{"compound": "CeCoSi₂", "space_group": "Cmcm, #63", "method": "MS1", "net moment [μB/atom]": 0.26}
{"compound": "BaTiN₂", "space_group": "P4/nmm, #129", "method": "PET-OMat-S (machine-learned potential)", "elastic constant C44 [GPa]": 27.72, "Poisson's ratio (Hill average)": 0.327, "longitudinal speed of sound in a polycrystal [km/s]": 5.181, "transverse speed of sound in a polycrystal [km/s]": 2.625, "elastic Debye temperature [K]": 345.1}
{"compound": "HfVTi₂N₄", "space_group": "Pmm2, #25", "method": "HSE", "energy of formation [eV/atom]": -1.52}
{"compound": "HgZn₃S₃Se", "space_group": "R3m, #160", "method": "HSE", "theoretical smallest direct gap [eV]": 1.764}
{"compound": "CaBi₂SnO₆", "space_group": "R3, #146", "system": "+1% uniaxial strain parallel to [112̄0]", "method": "r2SCAN+D3(BJ)-ATM", "mean electronic relative permittivity": 4.733, "long-wavelength refractive index (mean over directions)": 2.176}
{"compound": "TaPd₂Ni", "space_group": "P4/mmm, #123", "system": "-3.6% biaxial strain in (001), no Poisson relaxation", "method": "r2SCAN+rVV10", "net moment [μB/atom]": 0.17}
{"compound": "KSrMg4", "space_group": "F-43m", "method": "HSE", "remark": "doubtful: it includes the strain energy of another functional's geometry", "energy of formation [eV/atom]": 0.05}
{"compound": "ScZnPO", "space_group": "R3̄m, #166", "method": "SCAN+rVV10", "mean electron mass [m_e]": 1.00}
{"compound": "ScS", "space_group": "P6₃/mmc, #194", "method": "r²SCAN", "elastic constant C13 [GPa]": 79.27, "elastic constant C33 [GPa]": 202.1, "elastic constant C44 [GPa]": 87.62, "Poisson's ratio (Hill average)": 0.235, "longitudinal speed of sound in a polycrystal [km/s]": 7.401, "transverse speed of sound in a polycrystal [km/s]": 4.357}
{"compound": "Hf₃Rh₂Cu", "space_group": "P4/mmm, #123", "system": "same cell size and shape as Hf₃Co₂Cu", "method": "LAK", "theoretical band gap [eV]": 0.00}
{"compound": "Sc₂AgGa", "space_group": "Fm3̄m, #225", "method": "HSE", "volume [Å³/atom]": 19.6}
{"compound": "Na₂MnI₅Br", "space_group": "I4mm, #107", "method": "HSE", "energy of formation [eV/atom]": -0.86}